{"formula": "hexagonal SSeTlY", "sg": "P6₃mc, No. 186", "case": "point defect P_Se, sublattice concentration 1/8", "xc": "r²SCAN+rVV10", "remark": "doubtful: the moment doesn't fit the electron count, so bands are partly filled on this k-mesh", "net spin magnetic moment per cell [μ_B]": 0.560, "highest spin moment of any atom [μ_B]": 0.187}
{"formula": "Tl2RuCl2Br4", "sg": "C2/m", "xc": "r2SCAN", "unit cell dimension a [Å]": 11.98, "lattice constant b [Å]": 7.413, "length of lattice vector c [Å]": 7.554, "theoretical density [g/cm3]": 5.694, "mean NN distance [Å]": 2.626, "β angle of the conventional unit cell [degrees]": 128.5}
{"formula": "orthorhombic HfIr₆Sc₃Zr₂", "sg": "Cmmm, No. 65", "xc": "PBEsol", "B0 [GPa]": 189}
{"formula": "VMo2", "sg": "I4/mmm", "xc": "PBEsol+DMFT", "largest persistent d-electron local moment in the paramagnet [μ_B]": 0.107, "largest instantaneous d-electron local moment [μ_B]": 1.816}
{"formula": "La2RhSn4", "sg": "Amm2", "case": "(010) surface, 11.5 Å film", "xc": "HSE06", "remark": "doubtful: the cell's symmetry or starting geometry may have kept it from a lower structure", "work function [eV]": 3.69}
{"formula": "Ir3Ga2Al", "sg": "P4/mmm", "xc": "r2SCAN", "ΔHf [eV per atom]": -0.63}
{"formula": "OsTlOCl4", "case": "As substituting for O in a sheet, 1 in 4", "xc": "r²SCAN+SOC", "density of states within about 0.4 eV of the Fermi energy [states/eV per atom]": 0.404}
{"formula": "AgAl3", "sg": "P4/nmm", "case": "(110) surface, 4.1 Å film", "xc": "r²SCAN+SOC", "work function [eV]": 4.48}
{"formula": "CaIrO3-type GeMgO₃", "xc": "r2SCAN", "unit cell dimension a [Å]": 2.809, "lattice constant b [Å]": 9.342, "length of lattice vector c [Å]": 6.931}
{"formula": "monoclinic Ba₂Se₄Ti", "sg": "P2₁/m, No. 11", "case": "point defect V_Se⁰ (site 2 of 3), 28-atom supercell", "xc": "r2SCAN", "net spin magnetic moment per cell [μ_B]": 2, "highest spin moment of any atom [μ_B]": 1.141}
{"formula": "cubic AtFr (110)", "sg": "Pm-3m, No. 221", "case": "d_slab = 6.6 Å", "xc": "HSE06", "computed direct band gap [eV]": 3.464}
{"formula": "orthorhombic BaCuLaS₃", "sg": "Pnma, No. 62", "case": "point defect Zn_Cu, sublattice concentration 1/8", "xc": "HSE06", "computed largest eigenvalue gap in the neighborhood of the Fermi level [eV]": 1.876, "computed energy gap between occupied and unoccupied states [eV]": 0.000}
{"formula": "S₁₀Sn₂Ti₂Zr", "case": "point defect Bi_S (next to 3 Ti) in a sheet, sublattice concentration 1/30", "xc": "HSE06", "computed largest eigenvalue gap in the neighborhood of the Fermi level [eV]": 0.584, "computed energy gap between occupied and unoccupied states [eV]": 0.000}
{"formula": "trigonal CrRbSe₂ (11-20)", "sg": "P-3m1, No. 164", "case": "d_slab = 7.6 Å", "xc": "GW (G0W0@r²SCAN)", "computed band gap [eV]": 1.72}
{"formula": "monoclinic Ca₃Ga₂Ru₂Sr", "sg": "Cm, No. 8", "xc": "SOGGA11", "computed band gap [eV]": 0.00}
{"formula": "rhombohedral Br₁₂CSc₇", "sg": "R3, No. 146", "case": "point defect Bi_Sc (6-fold site), 7.14% Bi substitution", "xc": "r2SCAN", "unit cell dimension a [Å]": 13.87, "length of lattice vector c [Å]": 9.530, "average distance from the dopant site to its 6 nearest neighbors [Å]": 3.086, "atomic volume change ΔΩ/Ω0 [%]": 4.241}